DFT results

| crystal | space group | system | method | remark | result | expt. |
|---|---|---|---|---|---|---|
| tetragonal B2NRh2Sr | I4/mmm, No. 139 | - | v2-sregTM | - | density of states within about 0.4 eV of the Fermi level 0.281 states/eV per atom | - |
| tetragonal intermetallic YCoAl5 | P4/mmm, No. 123 | Fe_Co defect, doped with 25% iron | OFR2 | - | density of states within about 0.4 eV of the Fermi level 0.325 states/eV per atom | - |
| cubic iridium rhodium copper silicide IrRhCuSi | F-43m, No. 216 | v_Si^0 defect, 32-atom supercell | SCAN+rVV10 | doubtful: the average over energy may be far from the value at the Fermi level itself, and can even change the other way | density of states within about 0.4 eV of the Fermi level 0.700 states/eV per atom | - |
| CrFeRh14 | P4/mmm | neutral Rh vacancy (site 5 of 5), 32-atom cell | r²SCAN+rVV10 | doubtful | density of states within about 0.4 eV of the Fermi level 1.191 states/eV per atom; spin polarisation near the Fermi level 7.05 %; net spin moment of the cell 8.739 μB; largest spin moment on one atom 3.448 μB | - |
| Nb2GaC MAX phase | P63/mmc | Si substituting for C, 1 in 8 | r²SCAN+D3(BJ) | - | density of states within about 0.4 eV of the Fermi level 0.425 states/eV per atom | - |
| hexagonal intermetallic Ca5Mg | P-6m2, No. 187 | H_i^0 defect, 24-atom supercell | HSE06 | - | density of states within about 0.4 eV of the Fermi level 0.843 states/eV per atom | - |
| hexagonal intermetallic SrPd3Au2 | P6/mmm, No. 191 | La_Sr defect, 1 of 6 replaced | r²SCAN+rVV10 | - | density of states within about 0.4 eV of the Fermi level 0.488 states/eV per atom | - |
| monoclinic barium calcium indium antimonide Ba2CaIn2Sb4 | C2/m, No. 12 | Ba_Ca^0 defect, 36-atom supercell | r2SCAN | - | density of states within about 0.4 eV of the Fermi level 0.217 states/eV per atom | - |
| triclinic hafnium titanium nitride HfTi5N5 | P-1, No. 2 | C_N defect (site 1 of 3), 1 of 15 replaced | PBEsol | - | density of states within about 0.4 eV of the Fermi level 0.450 states/eV per atom | - |
| Y3AlC3 | Pmma | B substituting for C (next to 1 Al), 1 in 12 | HSE06 | - | density of states within about 0.4 eV of the Fermi level 0.250 states/eV per atom | - |
| orthorhombic intermetallic CoAl6 | Fmmm, No. 69 | - | PBEsol | - | density of states within about 0.4 eV of the Fermi level 0.418 states/eV per atom | - |
| Pd2Au5Ag | Pbam | - | r²SCAN-L | - | density of states within about 0.4 eV of the Fermi level 0.332 states/eV per atom | - |
| L12 MnNi3 | Pm-3m | - | r2SCAN | - | density of states within about 0.4 eV of the Fermi level 0.656 states/eV per atom; spin polarisation near the Fermi level -18.41 %; largest spin moment on one atom 3.559 μB | ordered moment 3.2 μB (for Mn, ordered alloy) |
| monoclinic BC4NbZr5 | C2/m, No. 12 | - | PBEsol | - | density of states within about 0.4 eV of the Fermi level 0.330 states/eV per atom; energy of mixing from Zr5NbC5 and Zr5NbB5 in the C2/m structure -25.41 meV/atom | - |
| tetragonal yttrium zirconium nitride YZr2N3 | I4/mmm, No. 139 | - | GAM | - | density of states within about 0.4 eV of the Fermi level 0.279 states/eV per atom | - |
| Sc3CuZn3Si2 | P31m | neutral Sc-on-Zn antisite, 27-atom cell | HSE06 | - | density of states within about 0.4 eV of the Fermi level 0.286 states/eV per atom | - |